First-principles data

We ran PBEsol on Bi substituting for Sb in Mn2Pd4SnSb in R-3m (1 in 4) and found that its density of states within about 0.4 eV of the Fermi level is 0.477 states/eV per atom, its spin polarisation near the Fermi level is -15.49 %, its net spin moment of the cell is 33.83 μB and its largest spin moment on one atom is 4.020 μB.

We ran PBEsol on a neutral Si vacancy (8-fold site) in Hf5Si4 in P-31m (54-atom cell) and found that its density of states within about 0.4 eV of the Fermi level is 0.467 states/eV per atom.

When Li substituting for Cu in Sr2Pt4CuAl3 in P-4m2 (1 in every 4 substituted) is calculated with BLYP, the density of states within about 0.4 eV of the Fermi level is 0.437 states/eV per atom.

We ran r2SCAN on Ga substituting for Mn in BaMn2PAs in I4mm (1 in every 10 substituted) (remark: doubtful: the cells may be in different spin or electronic states, so their differences needn't come from the stated change) and found that its density of states within about 0.4 eV of the Fermi level is 0.508 states/eV per atom.

When BaCa4Zn in P4/mmm is calculated with HSE06, the density of states within about 0.4 eV of the Fermi level is 0.929 states/eV per atom.

We ran LDA on neutral B at an interstitial site in scandium monoselenide in P63/mmc (simulation box of 36 atoms) and found that its density of states within about 0.4 eV of the Fermi level is 0.665 states/eV per atom.

We ran PBEsol on vanadium substituting for Co in dicobalt boride in I4/mcm (V doping level: 25%) and found that its density of states within about 0.4 eV of the Fermi level is 0.946 states/eV per atom, its spin polarisation near the Fermi level is -13.78 %, its net spin moment of the cell is 2.131 μB and its largest spin moment on one atom is 0.788 μB.

When Sb substituting for Mo in MoVSe2Te2 in P3m1 (1 in every 4 substituted) is calculated with PBEsol, the density of states within about 0.4 eV of the Fermi level is 0.544 states/eV per atom, the spin polarisation near the Fermi level is -10.52 %, the net spin moment of the cell is 3.657 μB and the largest spin moment on one atom is 1.182 μB.